Calculated properties

## GaN(0001)-(2×2)-Ga_ad, clean surface, neutral Y atom on Ga's site, 1.05 nm² surface cell
r2SCAN+rVV10 results
remark: includes a rearrangement of the surface; the dopant has lost some of that site's bonds
Bader charge of the Y atom (in an adatom's place): 1.28 e